First-principles data

At the GGA-PBE level, Lu4ScGaAl2O12 (R3) (+2.4% uniaxial strain along [1-100], other dimensions held) shows a calculated E_g of 3.5 eV.